Calculated properties

Within HSE06, Cs₃Ca₂USe₆ (space group C2/m, no. 12) is found to have a theoretical minimum direct band gap of 2.43 eV. Within r2SCAN, LiZrIrSn (space group F-43m) is found to have a theoretical minimum direct band gap of 2.23 eV and a theoretical band gap including spin-orbit coupling of 1.74 eV. Li₅NIBr (space group Imm2, no. 44) was studied in HSE06, where its theoretical minimum direct band gap equals 3.55 eV, its theoretical band gap including spin-orbit coupling equals 3.38 eV and its theoretical minimum direct band gap with spin-orbit coupling equals 3.54 eV. Within GW (G0W0@r2SCAN), Sr₆CaSn(BO₃)₆ (space group R-3, no. 148) is found to have a theoretical minimum direct band gap of 7.15 eV, a QP weight at the VBM of 0.79, a quasiparticle renormalization factor Z at the CBM of 0.85, a theoretical band gap including spin-orbit coupling of 7.08 eV and a theoretical minimum direct band gap with spin-orbit coupling of 7.16 eV. Within HSE06, LuUF₆ (space group Fm-3m, no. 225) is found to have a theoretical minimum direct band gap of 2.20 eV. C₉H₆OS (space group Pc, no. 7) was studied in HSE06, where its theoretical minimum direct band gap equals 3.53 eV and its theoretical band gap including spin-orbit coupling equals 3.53 eV. Within HSE06, La2HfN2S2 (space group I4/mmm) is found to have a theoretical minimum direct band gap of 1.84 eV, a theoretical band gap including spin-orbit coupling of 1.62 eV and a theoretical minimum direct band gap with spin-orbit coupling of 1.68 eV. LaBiO2Br2 (space group P4mm) was studied in HSE06, where its theoretical minimum direct band gap equals 3.41 eV, its theoretical band gap including spin-orbit coupling equals 2.60 eV and its theoretical minimum direct band gap with spin-orbit coupling equals 2.94 eV.